With r²SCAN+rVV10, we obtain for an 8-layer stack of BN in Ab Bc Ca Ab Bc Ca Ab Bc stacking (sites lettered from the bottom, anions in capitals) a vertical distance between the adjacent surface atomic planes of layers 1 and 2, counted from the bottom of 3.277 Å, a vertical distance between the adjacent surface atomic planes of layers 2 and 3, counted from the bottom of 3.263 Å, a vertical distance between the adjacent surface atomic planes of layers 3 and 4, counted from the bottom of 3.260 Å, a vertical distance between the adjacent surface atomic planes of layers 4 and 5, counted from the bottom of 3.259 Å, a vertical distance between the adjacent surface atomic planes of layers 5 and 6, counted from the bottom of 3.260 Å and a vertical distance between the adjacent surface atomic planes of layers 6 and 7, counted from the bottom of 3.263 Å. Calculations on rutile TiO2 with 4 Si for Ti in 8 formula units (one quasi-random cell, stress-free, space group Cm, the ideal rutile cell's axes a ≤ b) with LDA (remark: not checked against measurements; the cell is polar, so this may be a frozen ferroelectric's response; undoped rutile TiO2 comes out much too soft; includes local shifts around the defects) yield an ionic dipole moment per unit volume from formal charges of 10.6 μC cm⁻². With r²SCAN+rVV10, we obtain for the band of the bend of SiH bonded to three Si (2 modes per cell) at the reacting site after the step SbH3(g) → SbH2* + H* (at the two atoms of one dimer (bare Si and bare Si)) on Si(001)-2×1 surface without adsorbates (simulation cell of 2.4 nm²) (remark: the product may have lower forms) an ω_harm (intensity-weighted mean) of 624 cm^-1 and a harmonic wavenumber ν̃ of the deuterated analogue (D instead of H) of 460 cm^-1. With ωB97M-V/C-PCM//B3LYP-D4 with no outer waters and a literature proton hydration energy, we obtain for the loss of H⁺ and H2O from [Ba(H2O)9]²⁺ to give [Ba(OH)(H2O)7]⁺ in aqueous solution (remark: the same calculation in ωB97M-V/SMD missed its lab check) a pK_a at 25 °C of 15.3. With r²SCAN ΔSCF on r²SCAN+rVV10 geometries, we obtain for an F atom (bonded to 3 Co of the surface; one of 3 alike) of reacted ClF3 (split into Cl (on Co) and 3 × F (on Co)) on bare (0001)-oriented cobalt surface (θ = 1.19 nm⁻²) (remark: its lab check passed, but had no case like this; other products may be lower) a F 1s core-level binding energy relative to EF (calibrated against one experimental peak) of 683.72 eV. With HISS, we obtain for Hg_{Si} in β-trisilicon tetranitride (P6_3/m) (total magnetic moment 2 μB for q = 0 and 1 μB for q = -1) (remark: such values missed their lab check) an emission bandwidth at 0 K for electron capture by a center of charge 0 of 0.48 eV and a free-to-bound emission linewidth at 0 K (hole capture in charge state -1) of 0.44 eV. With r²SCAN ΔSCF, we obtain for Rh_{Zr} in monoclinic zirconium oxide (charge -1, atom: O with 1 Rh at 1.99 Å and 2 Zr at 2.05 to 2.09 Å, 2.0 Å from the defect) (remark: such values missed their lab check) an O 1s binding energy shift with respect to the corresponding site in the pristine bulk of 0.10 eV, an O 1s XPS chemical shift vs. the mean of all oxygen sites in the defect-free crystal of -0.12 eV, an initial-state term of ΔEB(O 1s) (defective minus perfect crystal, same site) of 0.34 eV and a core-hole screening component of the oxygen 1s XPS chemical shift vs. the same crystallographic site in the defect-free crystal of -0.24 eV. With LC-ωPBE-D3(BJ)/SMD//B3LYP-D4, we obtain for the reaction CH3C(O)OOH + GeF3(GeH3) → CH3COOH + GeF3(OGeH3) in aqueous solution (1 molar in pure water, molecules treated as undissociated, explicit solvent omitted) (remark: checked against only a few measurements) a G(products) − G(reactants) at 25 °C of -336.0 kJ mol⁻¹. Calculations on the H_{i}-Ga_{Si} complex in alpha-quartz silicon dioxide (charge -1, spin 1/2, about C1 symmetry, nucleus: Si with 4 O at 1.57 to 1.63 Å, 3.23 Å from the atom with the most spin) with DD-PBE0 on HSE06 geometries (remark: this charge is never the stable one; the isotropic part lacks core polarization) yield an isotropic ²⁹Si hyperfine parameter A_iso of -12.7 MHz and a ²⁹Si dipolar hyperfine coupling T (A∥ = a_iso + 2T) of -1.30 MHz. Calculations on the first intermediate in the aqueous cleavage of the Si-N bond of Si(OSiH3)(NH2)2-NHSiH3 (a cluster model of silicon oxynitride) by OH⁻ (3 further explicit waters, etchant at 1 mol/L, associative path; at this point: adduct) with ωB97M-V/SMD//B3LYP-D4 yield a Si–N(leaving group) Wiberg bond index of 0.73, a charge of the central Si in Knizia's intrinsic atomic orbital scheme of 1.73 e and a net atomic charge of the leaving N from IAO population analysis of -1.17 e. With r2SCAN, we obtain for interstitial N at the coincidence interface of Al-terminated θ-CuAl2(001) with TiN(001) (minimum-energy site, areal solute density 1/0.72 nm⁻², commensurate 1:4 surface cells, θ = 0°, ε(TiN) = 0.3%, 0.3%) (remark: an idealized interface, with no sites tried inside the TiN) a shortest N–Al interatomic distance involving the solute of 1.95 Å, a shortest N–Ti interatomic distance involving the solute of 2.00 Å, a net atomic charge of the N solute (Bader) of -2.42 e and a site volume of the N solute from Voronoi tessellation of 9.5 Å^3. With r²SCAN+rVV10, we obtain for the ligand transfer F* + In(CH3)3 → CH3* + InF(CH3)2, which hands CH3 to a top La atom (originally bonded to 9 F) on LaF3(0001) surface (cell area 1.33 nm²) (remark: not checked against measurements) an E_ads of the reactant prior to reaction (more negative = stronger binding) of -1.07 eV and a reaction energy at infinite separation of both reactants and products of 1.66 eV. Calculations on off-center O on the Al site in Re2Al (I4/mmm) with r2SCAN (remark: not checked against measurements) yield a relative formation energy of O (most stable site = 0) under extreme Re-rich conditions, at which a native defect forms at no energy cost of 0.54 eV, a relative formation energy of O (most stable site = 0) under extreme Al-rich conditions, at which a native defect forms at no energy cost of 2.36 eV and a formation energy above that of the most favorable O site, for chemical potentials at the middle of their allowed range of 1.45 eV. Calculations on randomly placed Si atoms on Co sites in CoSi (P213) (6.2 per 100 lattice sites, or 12% of the Co sites) with PBEsol (remark: not fully relaxed) yield an RMS atomic displacement from lattice sites of 0.19 Å and a largest principal strain against the perfect crystal at equal volume (in any cell, uncertain by up to 2 points) of 1.9 %. With PBE0-D3(BJ)//ωB97X-D3(BJ), we obtain for the gas-phase dissociative electron attachment e⁻ + Ti(C5Me5)(OMe)2 → Ti(OMe)2 + C5Me5⁻ (remark: not checked against measurements) a minimum energy thermochemically required for the reaction at 0 K of 2.61 eV. Calculations on the reaction SiHCl(a) → SiH(a) + Cl(a) on PtSi(011), Si termination, b < a < c axis convention with optB88-vdW//rev-vdW-DF2 (remark: the same calculation in rev-vdW-DF2 missed its lab check) yield an Ea from the adsorbed reactant of 0.43 eV. With r2SCAN, we obtain for B_{O} in cuprite dicopper oxide a number of singly occupied orbitals in the +1 charge state of 0.0, a number of singly occupied orbitals in the 0 charge state of 1, a number of singly occupied orbitals in the -1 charge state of 0.0 and a m_loc(B), q = 0, PAW-sphere projection of 0.02 μB. Calculations on Mo((CH3)3CN)2(N(CH3)2)2 adsorbed on Mo(110) precovered with 9.1 NH per nm² (1.75 nm² cell) with RPBE//rev-vdW-DF2 (remark: the same calculation in rev-vdW-DF2 missed its lab check on clean surfaces; it may split as it lands) yield a ΔE_ads (negative for stable adsorption) of 0.62 eV. Calculations on the gas-phase reaction NiMe2(cod) → NiMe2 + cod (cod: 1,5-cyclooctadiene) with a collision-limit estimate on PBE0-D3(BJ) (remark: not checked against measurements; a ground state's spin is unsure) yield a maximum possible log10 k∞ at 200 °C, k∞ in s⁻¹ of 5.5, a maximum possible log10 k∞ at 300 °C, k∞ in s⁻¹ of 8.1 and a maximum possible log10 k∞ at 400 °C, k∞ in s⁻¹ of 10.0. With r²SCAN+rVV10, we obtain for a 6-atom Zn cluster on bare AlN(10-10) (lowest heaped or upright form) a shortest intracluster Zn–Zn distance of 2.39 Å, a closest contact with a surface N atom of 1.98 Å, a Bader charge transfer from the cluster to the support (positive when the cluster loses electrons) of 0.04 e, a net spin magnetization of the cluster by Hirshfeld partitioning of 0.0 μB and an energy to detach the cluster from the support with its shape held frozen (positive if bound) of 6.43 eV. With transition-state theory on optB88-vdW//r²SCAN+rVV10 (no better than guessing on published processes), we obtain for the initial uptake of HfCl4 after the inhibitor p-toluidine (100 Pa; a layer with a one-molecule gap in each cell wherever it stays) on clean W(110) surface versus an a-SiO2 surface with 4.1 OH groups per nm² (precursor pressure of 10 Pa) (remark: r2SCAN+rVV10 missed its lab check on sticking probabilities; first steps on ideal surfaces, not a film's selectivity; one patch of a glass that a learned potential made; the slab has a lower form; this approach missed its lab check on selectivity; uptake on W(110) may be too high) a log10(R_W(110)/R_SiO2) for uptake at 150 °C of 0.0, a log10(R_W(110)/R_SiO2) for uptake at 250 °C of 0.0 and a log10(R_W(110)/R_SiO2) for uptake at 350 °C of 0.1. Calculations on interstitially incorporated C close to where the SiO2 film meets the 4H-SiC(1-100) substrate (in amorphous SiO2, 5.7 Å from interface 1, coordinated by 1 O and 1 Si in charge state +2 and by 1 O and 2 Si in charge state -2) with r2SCAN (remark: one site in one model; shallow levels aren't counted; includes a wider rearrangement of the stack) yield a q(EF = E_VBM), 4H-SiC of 1 e and an equilibrium charge state at EF = EC in 4H-SiC of 0.00 e. With r²SCAN + Boltzmann transport with a constant mean free path, we obtain for Mg3Au (P-3c1) (r²SCAN geometry) (remark: this method missed its lab check; the bands' parts of the mean Hall coefficient nearly cancel, so unequal scattering could change even its sign) a Hall carrier density at 295 K from the absolute value of the average Hall coefficient of 16.2 ×10²² cm⁻³ and a μH(295 K) per nm of mean free path of 0.236 cm²/(V s). Calculations on the recoil ejection of Cl from the surface of Si0.5Ge0.5(100)-(2×1), with one Cl on each dimer atom (kick along the outward normal to the Cl atom, which has 1 Cl-Ge bond to the surface and is outermost, 1.22 nm² cell at 0 K) with r2SCAN yield a d(Cl–Ge) for the bond to the surface before the kick of 2.17 Å and a q_Bader of the kicked Cl (before the kick) of -0.51 e.